First-principles data

Task: estimate the r2SCAN result for YU3P4 (Cmmm).
Answer: U spin moment magnitude (with SOC) 2.05 Bohr magnetons and spin contribution to the total magnetic moment with SOC 7.29 μB per formula unit

Q: What does HSE06 give for HfZr2Se4 (C2/m)?
A: The calculated bandgap energy is 0.00 eV.

Task: estimate the r²SCAN+rVV10 result for PtH2Cl6 (C2/c).
Answer: mh* at 26° from [101] 8.2 mₑ, mh* at 17° from [10−1] 12 mₑ and hole eff. mass (b direction) 19 mₑ

Task: estimate the r2SCAN result for La2NbIr4Ge3 (P-4m2).
Answer: nearest-neighbour Ir–Ge distance 2.51 Å, nearest-neighbour Nb–Ir distance 2.57 Å and nearest-neighbour La–Ge distance 3.25 Å

Q: What does r²SCAN+rVV10 give for La4YTe7 (Cm)?
A: The mean atomic volume is 35.4 A^3/atom.

Q: What does r²SCAN+rVV10 give for Sr2Rh3CuBi4 (P-4m2)?
A: The EFG Vzz (Sr) is -1.26 ×10²¹ V/m², the EFG asymmetry parameter η at the Sr site is 0.64, the unsigned quadrupole coupling constant (QCC) of Sr is 9.32 MHz, the highest Sr NQR frequency is 1.50 MHz, the EFG Vzz (Cu) is 0.51 ×10²¹ V/m² and the EFG asymmetry parameter η at the Cu site is 0.00.

Q: What does r2SCAN give for Ru3Ga2Al (Cmmm) (remark: metallic, and in good metals electrons carry most of the heat)?
A: The bulk modulus divided by modulus of rigidity is 2.06, the longitudinal acoustic velocity is 6.19 km s⁻¹, the transverse sound velocity is 3.36 km s⁻¹, the average sound velocity is 3.75 km s⁻¹, the Debye temperature is 470 K and the minimum lattice thermal conductivity κ_min is 1.3 W/mK.

Task: estimate the r2SCAN result for NiCuZn6 (I4/mmm).
Answer: imaginary part of the interband dielectric function at 3 eV 12 and imaginary part of the interband dielectric function at 5 eV 5.9

Task: estimate the r2SCAN result for Rh4B3 (R-3m).
Answer: mean Bader charge on rhodium atoms -0.12 e and mean Bader charge on boron atoms 0.16 e

Q: What does r2SCAN give for MnRhPdAl (I-4m2)?
A: The N_3d(EF) of Mn in states/(eV·Mn atom) is 0.092, the N_4d(EF) of Rh in states/(eV·Rh atom) is 0.16, the N_4d(EF) of Pd in states/(eV·Pd atom) is 0.081 and the N_3p(EF) of Al in states/(eV·Al atom) is 0.19.

Q: What does r²SCAN+rVV10 give for AgCrP2S6 (P2/c)?
A: The band gap pressure coefficient is -47.7 meV/GPa, the calculated band gap volume deformation potential is 1.25 eV, the calculated aV (lowest direct gap) is 0.62 eV, the d(log moment)/d(log volume) is 0.14 and the bulk modulus is 26.2 GPa.

Task: estimate the r2SCAN result for Zr6Pd16Al7 (Fm-3m).
Answer: optical dielectric constant (real part, 633 nm) -3.5 and imaginary part of the dielectric constant at a wavelength of 633 nm 19

Q: What does r2SCAN give for Sr5Al2Bi (I4/mcm)?
A: The N_4d(EF) of Sr in states/(eV·Sr atom) is 0.35, the N_3p(EF) of Al in states/(eV·Al atom) is 0.54, the N_6s(EF) of Bi in states/(eV·Bi atom) is 0.003 and the N_6p(EF) of Bi in states/(eV·Bi atom) is 0.070.

Q: What does r2SCAN give for CaMg2RuH8 (P-3m1)?
A: The valence-band hole effective mass within the ab plane is 0.76 mₑ.

Q: What does r2SCAN give for M'-GdTaO4?
A: The stiffness matrix element C46 is -7.3 GPa.

Q: What does r2SCAN give for Sr2Pt3AuSb4 (P-4m2)?
A: The density of states at the Fermi level is 0.35 per eV per atom.

Task: estimate the HSE06 result for MnGaNbO6 (P42nm).
Answer: calculated bandgap energy 2.41 eV

Task: estimate the r2SCAN result for Ta6Mo5Ir (Immm).
Answer: imaginary part of the interband dielectric function at 3 eV 20 and imaginary part of the interband dielectric function at 5 eV 15

Q: What does r2SCAN give for Ca4ZrTa3N8 (R-3m) (remark: metallic, and in good metals electrons carry most of the heat)?
A: The bulk modulus divided by modulus of rigidity is 1.34, the longitudinal acoustic velocity is 7.29 km s⁻¹, the transverse sound velocity is 4.46 km s⁻¹, the average sound velocity is 4.93 km s⁻¹, the Debye temperature is 636 K and the minimum lattice thermal conductivity κ_min is 1.7 W/mK.

Task: estimate the r2SCAN result for Ba5PdAu2O (Cmc21).
Answer: plasma energy 1.57 eV, rms Fermi velocity ⟨v_F²⟩^(1/2) 2.76 ×10⁵ m/s, product of resistivity and mean free path 58.4 ×10⁻¹⁶ Ω m², smallest principal plasma frequency 1.39 eV, plasma frequency along the direction where it is highest 1.73 eV and product of bulk resistivity and mean free path (ρ0λ) along the optimal axis 53.4 ×10⁻¹⁶ Ω m²

Q: What does r2SCAN give for Rh4AgIn5 (P4/mmm)?
A: The G is 39.7 GPa, the Young's modulus is 109 GPa, the Poisson's ratio is 0.37, the theoretical density is 10.6 g/cm^3, the bulk modulus is 135 GPa and the universal anisotropy index (5G_V/GR + KV/KR − 6) is 2.0.

Q: What does r2SCAN give for Y2RuZn16 (R3m)?
A: The shortest Zn–Zn bond length is 2.51 Å, the nearest-neighbour Ru–Zn distance is 2.58 Å, the nearest-neighbour Y–Ru distance is 2.93 Å and the nearest-neighbour Y–Zn distance is 3.07 Å.

Task: estimate the r2SCAN result for ReSi2O3(PO4)3 (P-1).
Answer: conduction-band density-of-states effective mass 10 mₑ, effective density of states in the conduction band at 300 K 8.5e+20 cm⁻³, ΔE to next CB 0.35 eV, hole effective mass mh* 7.8 mₑ, hole density-of-states effective mass 7.7 mₑ and effective density of states at the valence band edge at 300 K 5.4e+20 cm⁻³

Task: estimate the r2SCAN result for Nb2PtS5 (C2/m).
Answer: optical dielectric constant (real part, 633 nm) 10 and imaginary part of the dielectric constant at a wavelength of 633 nm 5.9

Q: What does r2SCAN give for Ti4AlC2Bi (P-6m2)?
A: The mean atomic volume is 14.9 A^3/atom.

Q: What does r²SCAN+U give for YCr(BO3)2 (R-3)?
A: The Y 4d electron count per atom (filled states) is 1.0, the DOS-weighted average of E − E_VBM over occupied Y 4d states is -3.95 eV, the Cr 3d electron count per atom (filled states) is 4.0, the DOS-weighted average of E − E_VBM over occupied Cr 3d states is -2.02 eV, the B 2p electron count per atom (filled states) is 1.0 and the DOS-weighted average of E − E_VBM over occupied B 2p states is -5.29 eV.

Task: estimate the r²SCAN+SOC result for Cs3Rb3CdBr8 (R-3m).
Answer: r2SCAN band gap with spin-orbit coupling 3.87 eV

Task: estimate the r2SCAN result for Sr2Au4Sn3Sb (P-4m2).
Answer: formation energy from the elements -0.58 eV per atom

Task: estimate the r²SCAN+rVV10 result for K2PuSbTe4 (P2/m).
Answer: formation energy from the elements -1.03 eV per atom

Task: estimate the r²SCAN+rVV10 result for C9H12N2O2S (P21).
Answer: N 2p electron count per atom (filled states) 3.9, DOS-weighted average of E − E_VBM over occupied N 2p states -4.61 eV, S 3p electron count per atom (filled states) 1.4 and DOS-weighted average of E − E_VBM over occupied S 3p states -7.38 eV

Q: What does r2SCAN give for La2Ni3CuGa4 (P-4m2)?
A: The plasma energy is 4.25 eV, the rms Fermi velocity ⟨v_F²⟩^(1/2) is 4.06 ×10⁵ m/s, the product of resistivity and mean free path is 11.6 ×10⁻¹⁶ Ω m², the smallest principal plasma frequency is 3.07 eV, the plasma frequency along the direction where it is highest is 4.73 eV and the product of bulk resistivity and mean free path (ρ0λ) along the optimal axis is 9.24 ×10⁻¹⁶ Ω m².

Q: What does r2SCAN give for KCu2InF8 (I422)?
A: The formation energy from the elements is -2.36 eV per atom.